Calculated properties

the reaction CH3N(C)CH2CH2N(C)CH3* → CH3N(C)CH2CH2N(C)CH2* + H* on Al/Co-terminated CoAl(110) / r2SCAN+rVV10//rev-vdW-DF2 (remark: the same calculation in rev-vdW-DF2 missed its lab check; the slab's lower magnetic state isn't used) / activation barrier from the adsorbed reactant 1.26 eV
reaction Ir(MeCp)(chd)* → Ir(chd)* + (MeCp)* on Ir(211), chd: 1,3-cyclohexadiene / optB88-vdW//rev-vdW-DF2 (remark: the same calculation in rev-vdW-DF2 missed its lab check) / activation barrier from the adsorbed reactant 0.89 eV / energy of the transition state relative to the gas-phase reactant -3.88 eV
Bi-doped 3C-SiC (F-43m) with 3.7% of the C sites substituted (1.8×10²¹ cm⁻³), neutral dopants in a periodic supercell, undoped r2SCAN lattice parameters, without SOC / HSE06 on r2SCAN geometries (remark: not checked against measurements) / Fermi level above the conduction band edge 0.649 eV
α-AlF₃ (01-12) surface with one additional AlF₃ unit on it, ligand transfer F* + SiCl4 → Cl* + SiFCl3, which hands Cl to the added Al atom (originally bonded to 5 F), in-plane supercell area: 1.92 nm2 / ωB97M-V//r2SCAN+rVV10 (remark: r2SCAN+rVV10 missed its lab check on barriers; a higher saddle may lie on the way; the barrier may be largely the molecule's release from another site) / activation barrier (from the adsorbed state) 1.19 eV / transition-state energy (relative to the separated reactants) 0.49 eV / reverse barrier (from the adsorbed products) 0.95 eV